Simulation summary

UNiBa2O6 [Fm-3m] by r2SCAN+U, at 300 K with vibrations => vibrationally corrected r²SCAN+U equilibrium volume at 300 K 14.75 Å³ per atom
CaGe4O9 [C2] by DD-r2SCANH with spin-orbit coupling => difference between the lowest direct and fundamental band gaps (E_dir − Eg) in DD-r2SCANH 0.00 eV
BiPd2Pr5 [I4/mcm] by r2SCAN+rVV10, for the best-conducting or the mean polarisation (remark: above a zero of ε1 at 2.07 eV that is too damped to count) => lowest plasmon energy for the electric field along the most conductive direction or averaged over directions 12.12 eV
FeBaTeO6 [C2], temperature: 300 by DFT-HSE06 (remark: without scattering by spins) => highest principal lattice thermal conductivity at 300 K from the Peierls–Boltzmann equation with the HSE06 hybrid functional 6.25 W m-1 K-1, κL,avg (300 K, isotopically pure, BTE, HSE06) 5.23 W m-1 K-1, κph(300 K) along a from HSE06 Boltzmann transport calculations 6.25 W m-1 K-1, lattice thermal conductivity along the b axis at 300 K from the Boltzmann transport equation with HSE06 5.80 W m-1 K-1, c-axis lattice thermal conductivity at 300 K from the Boltzmann transport equation with HSE06 3.52 W m-1 K-1
ZnLa2BaO5 [I4/mcm] by DFT-r2SCAN => theoretical density 6.74 g/cm³, signed distance to the hull of all other phases (positive above) -18 meV atom⁻¹, cohesion energy 5.90 eV atom⁻¹
Nb5Se4 [I4/m] by r2SCAN+rVV10 => bulk modulus B 128 GPa
Sn2Cs4Te7 [C2/c] by Boltzmann equation in r2SCAN+rVV10 => r2SCAN BTE coherent share of κ_lat at 300 K 31.00 %, ratio of κL in the most conductive direction to that in the least conductive at 300 K (Boltzmann transport, r²SCAN) 1.66, smallest principal value of the lattice thermal conductivity tensor at 300 K from the Boltzmann transport equation with r²SCAN 0.24 W m-1 K-1, average relative linewidth ⟨Γ/ω⟩ at 300 K from the r2SCAN phonon Boltzmann equation 4.40 %, average κ_lat (r2SCAN+vdW, 300 K) 0.31 W m-1 K-1
Cu5O10As2 [P-1] by DFT-HSE06 => bulk modulus K at the HSE06 level 82 GPa, shear modulus (HSE06) 44 GPa, Young's modulus calculated with HSE06 111 GPa
HgSnS [Cmme] by r2SCAN+rVV10 => magnetization M 0.00 μB/atom
PaV3O6 [R3] by DFT-r2SCAN => volume per atom 11.5 Å³ per atom
alpha-Al11La3 by DFT-r2SCAN => bulk modulus B 74 GPa
UWO5 [Pcca] by DFT-r2SCAN => ΔHf -2.90 eV atom⁻¹
Mo4BeC2 [Cmcm] by DFT-r2SCAN => magnetization M 0.00 μB/atom
ZrCuKS3 [Cmcm] by DFT-r2SCAN => G 28 GPa, Young's modulus 68 GPa
Mn4Fe3Al [Fmmm], (100) surface by DFT-r2SCAN => γ_surf 1.89 J/m2
LiMn2O9P2 [Pnma] by r2SCAN+U => magnetization M 0.00 μB/atom
Nb3LaO9 [C2/m] by r2SCAN+rVV10 => ΔHf -3.15 eV atom⁻¹
Ni2Co15Ce2 [R-3m] by r2SCAN+DMFT at 600 K with a fixed double counting and no 4f levels on trivalent Ce, paramagnetic, from the conductivity under 0.5 eV => effective plasma frequency ωp from the DMFT optical spectral weight below 0.5 eV 5.13 eV
RaCaDy4O8 [Pmc21] by PBE0 => ΔHf -3.39 eV atom⁻¹
Zn3Li2F8 [C2/m] by DFT-r2SCAN => phonon thermal conductivity κph in the direction where it is highest, from the Boltzmann equation with r2SCAN at 300 K 5.65 W m-1 K-1
GeSiSe3 [C2/m] by a photodiode's simulation (drift-diffusion, with HSE06's gap and carriers and r2SCAN+rVV10's spectrum) (remark: for evenly absorbed light, since the calculation absorbs none) => photodiode 3 dB bandwidth 8.50 GHz, saturation photocurrent density 2438.1 A/cm²
BeZnGe2N4 [Pc], temperature: 300, grain: 20 by DFT-r2SCAN => r2SCAN BTE lattice thermal conductivity along c at 300 K 45.25 W m-1 K-1
TiGeSi [Cmcm] by Meep, on r2SCAN => wire-grid polarisation extinction ratio for 365 nm light 45.3 dB, TM transmittance of the wire-grid polarizer at 365 nm 61 %
ZnCa5O6 [C2/m] by DFT-r2SCAN => Debye sound velocity 4.74 km s⁻¹, fastest elastic wave speed in any crystal direction 7.73 km s⁻¹, minimum acoustic velocity v_min over all propagation directions 3.78 km s⁻¹, polycrystalline specific acoustic impedance ρv_L 28.8 MRayl, minimum lattice thermal conductivity at 300 K (Cahill model) 1.27 W m-1 K-1